TaTcIrAl in F-43m, cubic, (110) slab, 13.1-Å-thick slab
functional: DFT-PBEsol
surface energy per unit area: 2.90 J m-2

PtCuAl in F-43m, cubic
functional: EAM (force field)
isotropic shear modulus μ (Hill approximation): 5.83 GPa
Young's modulus E in the Hill approximation: 17.25 GPa
elastic modulus C11: 159.1 GPa
elastic modulus C12: 128.2 GPa
elastic modulus C44: 2.62 GPa
isotropic Poisson ratio (VRH): 0.479